Q: What does DFT-PBEsol give for aluminum-site germanium (Ge_Al) (next to 3 As and 1 P) in ordered AlP0.5As0.5 [#160] (under +0.5% of biaxial strain in the (0001) plane ({111} on the underlying cubic axes), 1 in 14)?
A: The lattice constant a is 3.961 Å, the lattice constant c is 19.26 Å, the mean distance from the doped site to its 4 nearest neighbours is 2.450 Å and the change in volume per atom is -0.150 %.